Simulation summary

crystal	space group	case	method	remark	result
TaN(001)/m-HfO₂(001)/TaN(001) stack	-	C on O's site (2.2 Å into the monoclinic HfO2(001) from the electrode's outer plane; nearest its centre are C at 0.0 Å, Ta at 1.9 Å and Hf at 2.2 Å) in a stack	PBEsol on r²SCAN geometries	atoms' shifts narrowly missed their lab check; one small model of the interface; the stack has a lower, rebuilt form	defect-induced initial-state O 1s core-level shift for one atom 2.8 Å from the defect center -0.36 eV; defect-induced initial-state N 1s core-level shift for one atom 3.1 Å from the defect center -0.12 eV; defect-induced initial-state O 1s core-level shift for one atom 3.2 Å from the defect center -0.17 eV; defect-induced N 1s XPS binding energy shift in the initial-state approximation, averaged over 2 atoms located 3.2 Å from the center of the defect -0.42 eV; defect-induced initial-state N 1s core-level shift for one atom 3.4 Å from the defect center -0.07 eV; defect-induced initial-state O 1s core-level shift for one atom 3.5 Å from the defect center -0.23 eV
Pca2₁ HfO₂ with Y on 3.12% and P on 3.12% of the cation sites	-	zero stress, single Hf₃₀YPO₆₄ SQS, single domain, axis 1 ∥ long axis, axis 3 ∥ P (fluorite reference)	DFT (LDA)	not checked against measurements	elastic stiffness constant C44 89 GPa; elastic stiffness constant C55 89 GPa; elastic stiffness constant C66 127 GPa
dissociation of adsorbed CH₃OH into adsorbed CH₃O and H on CO-precovered Ir(211) (9.1 CO per nm²)	-	1.09 nm² of surface per periodic cell	rev-vdW-DF2	this method missed its lab check on clean surfaces' barriers; any barrier to entering the layer is left out	transition-state energy relative to the gas-phase reactant 0.17 eV
Co(CO)₃(NO)/CoAl(110) adsorption system (Al/Co-terminated, 14.3 Al/nm² preadsorbed)	-	0.91 nm² of surface per periodic cell	rev-vdW-DF2	the surface itself rearranges; the layer rearranges into a lower form than its reference; an adsorbed state may be short-lived	minimum adsorbate–surface Co–Al distance 2.50 Å; minimum adsorbate–surface N–Al distance 1.89 Å; minimum adsorbate–surface O–Al distance 1.85 Å; r_max(Co–C), adsorbate-internal bonds 1.80 Å; r_max(C–O), adsorbate-internal bonds 1.16 Å; internal Co-N bond length of the adsorbate 2.01 Å
aqueous cleavage of the Si-C bond of SiF₃-C₆H₅ (a cluster model of a low-k film, as made or after a plasma) by acid hydrolysis with H₃O⁺	-	3 extra explicit H2O, [etchant] = 1 M, associative pathway	ωB97M-V/C-PCM//B3LYP-D4	this method missed its lab check; the change with temperature is unreliable; probably too high, as the hydronium must stay beside the bond	log10 of the pseudo-first-order Eyring rate constant per bond in s⁻¹ at 80 °C and 1 mol/L etchant -12.4; log10 of the pseudo-first-order Eyring rate constant per bond in s⁻¹ at 160 °C and 1 mol/L etchant -9.7
carbon	Fd3̄m, #227	Sn-vacancy complex, charge +1, spin 1/2, about C2h symmetry, nucleus: C with 4 C at 1.51 to 1.55 Å, 1.51 Å from the atom with the most spin, mean of 2 alike	r²SCAN on HSE06 geometries	in a test radical the isotropic part was over 25% off the all-electron value	carbon-13 contact hyperfine coupling -8.81 MHz; anisotropic ¹³C HFC A_aniso (A∥ = A_iso + 2A_aniso) 0.80 MHz
gaseous Sc(OH)(OiPr)2	-	name: hydroxodiisopropoxoscandium	ωB97X-D3(BJ)	-	vibrational zero-point energy 5.691 eV
amorphous In-Zn-O with In:Zn = 1:3	-	O atom (of a hydroxyl; neighbours Zn at 2.04 Å (which has 5 O), Zn at 2.10 Å (4 O), Zn at 2.15 Å (4 O), In at 2.63 Å (4 O); H at 0.988 Å; 0.99 Å from the defect) at interstitial H (charge -1; as a hydroxyl; nearest metals Zn at 2.3 Å, Zn at 2.4 Å, Zn at 2.5 Å, Zn at 2.5 Å and Zn at 2.5 Å)	DFT (r2SCAN)	such values missed their lab check; a learned potential made the glass; it may ionize in a larger cell; metals trap two of the electrons, and in HSE06 such forms are almost never as stable as charge +1	C_Q(¹⁷O) -4.82 MHz; asymmetry parameter of the nuclear quadrupole interaction 0.23
rhombohedral bismuth selenide	-	Mo-on-Bi substitution	hybrid DFT (HSE06)	-	nearest-neighbor Mo-Se distance (charge state +1) 2.54 Å; off-center distance of the Mo dopant, charge state +1 0.24 Å; nearest-neighbor Mo-Se distance (charge state 0) 2.64 Å; off-center distance of the Mo dopant, charge state 0 0.27 Å
CH₂OH on N(CH₃)₂-precovered Mo(321) (3.6 N(CH₃)₂/nm²)	-	1.11 nm² of surface per periodic cell	RPBE//rev-vdW-DF2	the same calculation in rev-vdW-DF2 missed its lab check on clean surfaces	formation energy referenced to gas-phase CH₄, H₂O and H₂ 2.65 eV; ΔΔE_ads vs. clean surface (positive = weaker binding) 1.67 eV
amorphous Ga-Zn-O with Ga:Zn = 1:1	-	O atom (bonded to 2 Ga and 1 Zn; 2.50 Å from the defect) at interstitial H (charge +1; as a hydroxyl; nearest metals Ga at 2.3 Å, Zn at 2.4 Å, Zn at 2.5 Å, Ga at 2.7 Å and Ga at 2.8 Å)	HSE06 on r²SCAN geometries	such values missed their lab check; a learned potential made the glass	C_Q(¹⁷O) 4.64 MHz
amorphous SiC:H with a hydrogen content of 42 at.% (simulation cell Si₄₀C₄₄H₆₀)	-	reaction Si-CH3 + CH3OH → Si-OCH3 + CH4 of one molecule with one Si-CH3 bond, at one 1.89 Å bond picked for a low product, with the attacked Si bonded to 4 C, and the leaving C to 3 H and 1 Si at angles of 104°, 109° and 122° to the bond, at the transition state	r²SCAN+rVV10	the glass is a bond-switching model	imag. freq. (rest of host fixed) 883 cm^-1; internuclear distance r between the attacked silicon and the leaving carbon 2.34 Å; Si···O separation of the attacked centre and the guest molecule's O 2.07 Å; distance between the attacking molecule's oxygen and the transferring hydrogen 1.15 Å; interatomic distance between the departing C and the migrating H 1.38 Å
monoclinic zirconia	P2₁/c, #14	defect pair of a La-on-Zr substitution and H in an interstitial position, charge +1, spin 1/2, about C1 symmetry, nucleus: Zr with 7 O at 2.01 to 2.37 Å, 2.13 Å from the atom with the most spin	PBEsol on HSE06 geometries	a lower, rearranged state exists; the isotropic part is numerically unsure by about 3 MHz; the isotropic part lacks core polarization	isotropic ⁹¹Zr HFCC 9.37 MHz
beta-gallium oxide	-	defect pair of a Ti-on-Ga substitution and H in an interstitial position, charge +1, spin 1/2, on the Ga site with 6 O at a mean 2.00 Å, about C1 symmetry, nucleus: Ga with 6 O at 1.92 to 2.13 Å, 3.19 Å from the atom with the most spin	DD-PBE0 on HSE06 geometries	the isotropic part lacks core polarization	A_iso(⁶⁹Ga) 48.6 MHz; b(⁶⁹Ga) (axial hf term, A∥ = a + 2b) 0.85 MHz
4H-SiC(0001̄) with one H per top C atom, after an uptake of 8.1 H nm⁻²	-	removal of one surface atom as SiH3(g), simulation cell with a 0.98 nm² cross-section parallel to the surface	r²SCAN+rVV10	not checked against measurements; a rebuilt layer, which a real surface needn't reach; an upper bound; on the hexagonally stacked one of this polytype's two terraces	ΔE_removal at the most favorable site found, with any ligands drawn from the surface 3.49 eV
CaSi2	R-3m	interstitial Cl next to a vacancy of Si, vacancy on the 6c Si site whose nearest neighbor is Si at 2.38 Å	DFT-PBEsol	not checked against measurements	formation energy above that of the most favorable Cl site, at the Ca-rich extreme where the formation energy of a native defect falls to zero 0.00 eV; formation energy above that of the most favorable Cl site, at the Si-rich extreme where the formation energy of a native defect falls to zero 1.52 eV; defect formation energy relative to the lowest-energy Cl site, with chemical potentials halfway between their extremes 0.00 eV
Hf(NMe2)4 adsorbed on Pt(111), with a quarter layer of O in fcc hollows (2×2)	-	undissociated, 0.94 molecules/nm²	r²SCAN+rVV10	partly dissociated, with a bond stretched by over 18%; at best metastable, as a reacted form is lower in r2SCAN+rVV10; a bond of the surface opens	energy cost of deforming the surface to its adsorbed geometry 2.82 eV; adsorbate preparation energy 3.64 eV; interaction energy of the deformed adsorbate and surface -9.68 eV; nonlocal vdW term of the adsorption energy -1.34 eV
N vacancy near the interface of Si₃N₄ on the polar faces of Al₀.₂₅Ga₀.₇₅N	-	5.0 Å inside a-Si₃N₄, from interface 1, the metal face (0001) of Al₀.₂₅Ga₀.₇₅N against Si₃N₄, at a 3-fold Si-coordinated site	TASK	one site in one model; includes a wider rearrangement of the stack; the same calculation in HSE06 missed its lab check	effective correlation energy U_eff at charge state 0 0.92 eV
HCHO adsorbed on Al/Cu-terminated η2-CuAl(001) (axes b < c < a)	-	-	rev-vdW-DF2	-	change in zero-point vibrational energy (ZPVE) upon adsorption 0.08 eV; q_Bader(ads) -1.43 e; change in work function due to adsorption of one adsorbate per 1.23 nm² 0.32 eV; largest harmonic frequency of the adsorbed species 2920 cm^-1
clean InN(101̄0) surface	-	reaction GaCl3(g) → GaCl2* + Cl* (dissociative adsorption; GaCl2 goes to the In atom and Cl to the N atom) at two top atoms that face each other across a trough (bare In and bare N), cell cross-section 1.61 nm² parallel to the surface	r²SCAN+rVV10	a carrier lies partly on the slab's underside	zero-point energy correction to the activation energy from the adsorbed state -0.05 eV; zero-point energy correction to the transition-state energy relative to the separated reactants -0.01 eV; ZPE correction to the adsorption energy of the unreacted adsorbed state 0.03 eV; change in the product's energy relative to the separated reactants on including ZPE 0.01 eV
reaction SiH4* → SiH3* + H* on Si-terminated IrSi(011) (axes b < a < c) precovered with 4.4 PF3 per nm²	-	1.57 nm² of surface per periodic cell	rev-vdW-DF2	the saddle is mainly another motion than the bond's breaking	Si-H bond length in the transition state (breaking bond) 1.52 Å; transition-state imaginary-mode wavenumber with immobile slab atoms, sign dropped 17 cm^-1; net atomic Bader charges summed over the adsorbate in the transition state 0.07 e; ZPE correction to E_a,fwd 0.00 eV
substitutional Ga on an Hf site near the amorphous HfO₂/amorphous In₃GaZn₂O₈ interface	-	distance to interface 2 = 5.8 Å, in a-HfO₂, O coordination number 6	HISS	one site in one model; a metastable level in HSE06; involves a charge at which the stack's own anions bond to each other; the same calculation in HSE06 missed its lab check	ε(+1/0) − E_VBM, a-In₃GaZn₂O₈ 2.12 eV
the gas-phase dissociation Ga(NH2)(NHtBu)2⁺ → Ga(NH2)(NHtBu)⁺ + NHtBu	-	-	ωB97M-V//ωB97X-D3(BJ)	not checked against measurements	ΔE of dissociation at 0 K 2.09 eV
reactant complex (RC) of NiCl₂ + CH₃C(O)OH → Ni(CH₃C(O)O)Cl + HCl, a gas-phase protolysis	-	on the triplet surface	ωB97X-D3(BJ)	-	H–Cl distance (bond formed in the reaction) 2.03 Å; H–Cl Mayer BO (bond made in the reaction) 0.18